DFT results

Compound	System	Theory	N↑ − N↓ summed over all C atoms [electrons]	N↑ − N↓ summed over all Pt atoms [electrons]	N↑ − N↓ summed over all Si atoms [electrons]
4H-SiC	Pt_Si, polytype: 4H, defect charge: +1, total spin: 1/2, Si site: hexagonal, approx. defect point group: Cs	HSE06 hybrid DFT	0.56	0.30	0.13